DFT results

r2SCAN run on Na2ZnPbSeS3 (Cm) (remark: doubtful) finished: harmonic mean of the directional hole effective masses = 1.452 m0
r2SCAN run on barium sulfate (I4_1/amd, #141) (remark: doubtful) finished: harmonic mean of the directional hole effective masses = 5.482 m0
r2SCAN run on Cu2GeS3SeZn (Cm, #8) finished: harmonic mean of the directional hole effective masses = 0.342 m0, largest normal-mode wavenumber at the simulation cell's Brillouin-zone center = 361.0 1/cm, ΔH_mix relative to Cu2ZnGeSe4 (I-42m) and Cu2ZnGeS4 (I-42m) = 4.537 meV per atom
PBEsol run on GaN4Sc2Y (R3m, #160) finished: harmonic mean of the directional hole effective masses = 0.648 m0, Hill-averaged shear modulus GH = 102.0 GPa, polycrystalline Young's modulus (Hill) = 261.6 GPa, elastic tensor component C11 = 369.0 GPa, elastic tensor component C12 = 132.5 GPa
PBEsol+D3 run on CaS4Sb2 (R-3m, #166) finished: harmonic mean of the directional hole effective masses = 0.235 m0
r2SCAN+rVV10 run on InSb3Se3Te3 (Pm, #6) (remark: doubtful: the gap is so narrow that the bands may be inverted) finished: harmonic mean of the directional hole effective masses = 0.253 m0
PBEsol run on Cl6GeNa2Sn (R3, #146) (remark: doubtful) finished: harmonic mean of the directional hole effective masses = 0.799 m0
PBEsol run on SrGa2S4 (I422) finished: harmonic mean of the directional hole effective masses = 0.828 m0, Hill-averaged shear modulus GH = 24.04 GPa, polycrystalline Young's modulus (Hill) = 59.74 GPa, elastic tensor component C11 = 60.70 GPa, elastic tensor component C12 = 22.76 GPa
N12 run on BaZn3O4 (Cmmm) (remark: doubtful) finished: harmonic mean of the directional hole effective masses = 0.877 m0
r2SCAN+D3(BJ) run on F3INV (P-1, #2) (remark: doubtful) finished: harmonic mean of the directional hole effective masses = 2.907 m0
PBEsol run on BrCaClH2O2Sr (Cm, #8) (remark: doubtful) finished: harmonic mean of the directional hole effective masses = 1.334 m0
PBEsol run on InAlS3 (R3c) finished: harmonic mean of the directional hole effective masses = 0.654 m0, Hill-averaged shear modulus GH = 39.23 GPa, polycrystalline Young's modulus (Hill) = 102.5 GPa, elastic tensor component C11 = 153.7 GPa, elastic tensor component C12 = 72.58 GPa
r2SCAN run on GaInS2 (R3m) finished: harmonic mean of the directional hole effective masses = 0.346 m0
r2SCAN+D3(BJ) run on HfSn3S3Se5 (P3m1) finished: harmonic mean of the directional hole effective masses = 0.583 m0
r2SCAN run on Cd2Mg3Se6Zn (P3m1, #156) finished: harmonic mean of the directional hole effective masses = 0.482 m0
TASK run on Al6As2P3Sb (Cm, #8) finished: harmonic mean of the directional hole effective masses = 0.393 m0
SCAN+rVV10 run on Mg4SSe4Zn (R3m, #160) finished: harmonic mean of the directional hole effective masses = 0.506 m0
LDA run on ordered Sn0.5Ge2.5N4 (F-43m, #216) (remark: doubtful) finished: harmonic mean of the directional hole effective masses = 0.896 m0
r2SCAN run on MgCd2HgSeTe3 (Cm) finished: harmonic mean of the directional hole effective masses = 0.260 m0, largest normal-mode wavenumber at the simulation cell's Brillouin-zone center = 266.6 1/cm, ΔH_mix relative to MgCd3SeTe3 (Cm) and MgHg3SeTe3 (Cm) = -1.044 meV per atom
PBEsol run on ordered InP0.875As0.125 (R3m, #160) (remark: doubtful: the gap is so narrow that the bands may be inverted) finished: harmonic mean of the directional hole effective masses = 0.112 m0
r2SCAN run on K3Y2LuTe6 (C2/m) finished: harmonic mean of the directional hole effective masses = 0.358 m0, largest normal-mode wavenumber at the simulation cell's Brillouin-zone center = 174.8 1/cm, ΔH_mix relative to KLuTe2 (R-3m) and KYTe2 (R-3m) = 0.665 meV per atom
LDA run on B3GaN4 (P-43m, #215) finished: harmonic mean of the directional hole effective masses = 0.704 m0, ΔH_mix relative to BN (F-43m) and GaN (F-43m) = 373.8 meV per atom
AM05 run on Ag2BaMgO8V2 (P-3, #147) finished: harmonic mean of the directional hole effective masses = 2.152 m0
optB88-vdW run on AlNaP2S3Se3 (P1, #1) finished: harmonic mean of the directional hole effective masses = 1.120 m0